{"formula": "Na3In3CrBr8", "sg": "#12", "xc": "r2SCAN+U+rVV10", "closest Cr–Br contact distance [angstrom]": 2.59, "closest Na–Br contact distance [angstrom]": 2.92, "closest In–Br contact distance [angstrom]": 3.24}
{"formula": "Rb2PuO3", "sg": "C2/m", "xc": "r²SCAN", "theoretical band gap E_g [eV]": 0.95}
{"formula": "Ce2PO2", "sg": "#164", "xc": "r²SCAN", "average Bader volume of Ce [Å^3]": 18.0, "average Bader volume of P [Å^3]": 27.9, "average Bader volume of O [Å^3]": 13.9}
{"formula": "PdPt5Sb2", "sg": "Pbam", "xc": "r²SCAN", "optical dielectric constant (real part, 633 nm)": 5.3, "imaginary permittivity ε″ at 633 nm": 31}